Simulation summary

compound & symmetry & case & functional & remark & result \\
\hline
silicon carbide & P6$_3$mc & one Se atom replacing one Si atom at the (5,3)-type triple Shockley SF on (0001), 4H stacking, Zhdanov indices ordered towards the Si face, total charge 0 e & r2SCAN (VASP) & not checked against measurements; a lower structure may be missing & stacking-fault segregation energy (site closest to the fault plane, bulk k-site reference, negative if favorable) 0.051 eV; ΔE$_{seg}$ (most stable site near the fault vs. bulk cubic site, < 0 if bound) -0.032 eV \\
ruthenium & P6$_3$/mmc & Pt_Ru at the (10$\bar{1}$2) CTB & RPBE on r2SCAN geometries & not checked against measurements & segregation energy at the smaller site in the fault plane (negative = bound) 0.114 eV; minimum segregation energy among sites near the fault, negative if attractive -0.157 eV \\